DFT-r2SCAN predicts that the aluminum molybdenum nitride AlMoN2 (space group #164) (cell parameters taken from VMoN2) has a lowest zone-centre optic mode frequency (negative when imaginary) of 221.4 cm-1.